DFT results

| crystal | symmetry | system | theory | calculated E<sub>g</sub> (direct) [eV] |
|---|---|---|---|---|
| Pb<sub>3</sub>Ge<sub>3</sub>S<sub>2</sub>Se<sub>2</sub>Te<sub>2</sub> | Cm | on the lattice of Sn3Ge3S2Se2Te2 | evGW0@r2SCAN | 0.575 |